amorphous GeO2, Ru on Ge's site, mean over sites
functional: HSE06
remark: this method missed its lab check; a learned potential made the glass
vertical (Franck–Condon) +2 → +1 transition level above the VBM: 1.99 eV
vertical charge transition level below the CBM, charge +2 to +1: 3.24 eV
vertical (Franck–Condon) +1 → 0 transition level above the VBM: 3.47 eV
vertical charge transition level below the CBM, charge +1 to 0: 1.75 eV
vertical (Franck–Condon) 0 → +1 transition level above the VBM: 1.05 eV
vertical charge transition level below the CBM, charge 0 to +1: 4.17 eV

non-crystalline Al0.78B0.22O1.5
functional: r²SCAN+rVV10
remark: a learned potential made the glass
mass density (ρ): 2.982 g cm⁻³
elastic modulus: 147.390 GPa
average cation coordination number: 4.396
average nearest-neighbor bond length: 1.754 Å
E_form: -3.054 eV atom⁻¹

a-Ta0.52Mo0.38Ni0.1
functional: r2SCAN
remark: a learned potential made the glass; some cells are partly ordered; this method failed its lab check
κ_total(100 K): 2.38 W/m·K
κ_total(150 K): 3.39 W/m·K
κ_total(200 K): 4.36 W/m·K
κ_total(250 K): 5.31 W/m·K
κ_total(400 K): 8.16 W/m·K
κ_total(500 K): 10.1 W/m·K

non-crystalline Al–Si–O (25 at.% Al, 12.5 at.% Si and 62.5 at.% O), C(Si), mean value for the sites sampled
functional: r2SCAN
remark: the same calculation in HSE06 failed its lab check; a learned potential made the glass
E(0/+) - E_VBM: -0.09 eV
E(−/0) - E_VBM: 4.36 eV
E(2−/−) - E_VBM: 2.52 eV
E(2−/0) - E_VBM: 3.44 eV

amorphous Zr90Ge5Hf5 oxide
functional: r²SCAN+rVV10
remark: a learned potential made the glass; this method failed its lab check; its conductivities tend to be low
thermal conductivity (Allen-Feldman, 300 K): 1.06 W/m·K
300 K thermal diffusivity: 0.418 mm²/s

non-crystalline In0.5Hf0.24Zn0.14Sn0.12O1.61
functional: r²SCAN+rVV10
remark: a learned potential made the glass; this method failed its lab check; its conductivities tend to be low
thermal conductivity (Allen-Feldman, 300 K): 0.793 W/m·K
300 K thermal diffusivity: 0.315 mm²/s

non-crystalline Hf0.4Ta0.23Te0.37O2.12
functional: r²SCAN+rVV10
remark: a learned potential made the glass
optical dielectric constant: 4.28
zero-frequency dielectric constant: 18.1

non-crystalline Hf0.53La0.19Y0.19Si0.09O1.81
functional: r²SCAN+rVV10
remark: a learned potential made the glass
minimum thermal conductivity at 300 K (Cahill-Pohl model): 0.87 W/m·K
Cahill-Pohl lower limit to the thermal conductivity at high T: 0.96 W/m·K
compressional wave velocity: 4.78 km/s
transverse sound velocity: 2.46 km/s

non-crystalline silicon yttrium oxynitride (Y/(Si+Y) = 0.1, N/(N+O) = 0.63)
functional: r²SCAN with HSE06's shift
remark: a learned potential made the glass
computed Tauc optical gap: 4.537 eV
RI at 633 nm: 1.872

non-crystalline Ge0.19Sb0.19Te0.62
functional: r²SCAN with HSE06's shift
remark: a learned potential made the glass
RI at 1550 nm: 4.854

non-crystalline Ga0.61Si0.24In0.08Zn0.07O1.59
functional: r²SCAN+rVV10
remark: a learned potential made the glass
specific heat capacity in the harmonic approximation at 100 K: 0.213 J g⁻¹ K⁻¹
specific heat capacity in the harmonic approximation at 150 K: 0.317 J g⁻¹ K⁻¹
specific heat capacity in the harmonic approximation at 200 K: 0.399 J g⁻¹ K⁻¹
specific heat capacity in the harmonic approximation at 250 K: 0.463 J g⁻¹ K⁻¹
specific heat capacity in the harmonic approximation at 300 K: 0.514 J g⁻¹ K⁻¹
specific heat capacity in the harmonic approximation at 400 K: 0.583 J g⁻¹ K⁻¹

amorphous Ge25Si18Te39S18
functional: r²SCAN with HSE06's shift
remark: a learned potential made the glass; this method failed a lab check: Tauc gap, between like materials
computed Tauc optical gap: 0.921 eV

non-crystalline Sn–O (33.3 at.% Sn and 66.7 at.% O), Si(Sn)
functional: HSE06
remark: this method failed its lab check; a learned potential made the glass
SD of the (+1/0) level above EV over sites: 0.33 eV

non-crystalline W–Si–N (50 at.% W, 20 at.% Si and 30 at.% N)
functional: r2SCAN
remark: a learned potential made the glass
KG electrical resistivity at 300 K: 291 μΩ·cm

non-crystalline Zr0.65N0.35
functional: r2SCAN
remark: a learned potential made the glass; some cells are partly ordered
specific heat capacity in the harmonic approximation at 500 K: 0.365 J g⁻¹ K⁻¹
specific heat capacity in the harmonic approximation at 600 K: 0.372 J g⁻¹ K⁻¹

non-crystalline Ge0.08Sb0.22S0.7
functional: r²SCAN+rVV10
remark: a learned potential made the glass
average Z*(Ge): 2.67 e
average Z*(S): -1.22 e
average Z*(Sb): 2.90 e